First-principles data

## Ti2MoC2Si [P3m1], neutral Mo-on-Ti antisite (site 3 of 4), 48-atom cell, from the pure elements
DFT (PBEsol) results
defect formation energy: 1.63 eV

## ThSi2-type YSi₂, Lu substitutional on Y, 1/10 substitution
TPSS results
remark: doubtful: it includes the strain energy of another functional's geometry
substitution energy: 0.15 eV

## Pd₂Au₈Ag [C2/m, no. 12], (001) surface, 12.3 Å thick film
HISS results
remark: doubtful: it includes the strain energy of another functional's geometry
specific surface energy: 1.26 J/m²

## MgV₂O₆ [C2/c, no. 15], (001) surface, 8.1 Å thick film
r2SCAN+rVV10 results
electron affinity (EA): 5.47 eV

## InGa3PAs3 [R3m], (11-20) surface, 4.0 Å film
SOGGA results
electron affinity (EA): 3.61 eV

## MgBeZnTe₃ [P3m1, no. 156]
HSE06 hybrid DFT results
calculated width of the largest electronic gap close to EF: 2.799 eV
calculated energy separation between the highest filled and lowest empty states: 2.799 eV

## Cs₂HfBrI₅ [I4mm, no. 107], neutral Hf interstitial, 36-atom cell, chemical potentials of the pure elements
PET-OMat-S (machine-learned potential) results
defect formation energy: 3.30 eV

## KLiZnTe2 [C2/m], (100) surface, 18.0 Å film
HSE12 results
calculated minimum direct energy gap: 2.673 eV